Simulation summary

With DFT (PBEsol), we obtain for the band of the bend of CH bonded to two C (the 6th highest in wavenumber of 8 such; one mode per cell) at the reacting site after the step O-H* + SiPh(OMe)3 → O-SiPh(OMe)2* + MeOH on hydroxylated α-cristobalite SiO2(101) (single silanols, 4.9 OH/nm²) (in-plane cell area of 1.6 nm²) (remark: not checked against measurements; another conformer than in r2SCAN+rVV10; the product may have lower forms; rough, from few k-points) an infrared intensity (per cell, summed over both in-plane directions) of 0.1 km/mol.